Computed values

The reaction N2H4 → NHNH2* + H* (dissociative adsorption) on bare, siloxane-bridged (0001) surface of α-quartz SiO2 (1.44 nm² cell) was studied in r2SCAN+rVV10 (remark: the saddle covers only part of the step; the saddle may be that of another motion), where its zero-point correction to the activation barrier (from the adsorbed state) equals -0.09 eV and its zero-point correction to the transition-state energy (relative to the separated reactants) equals 0.01 eV.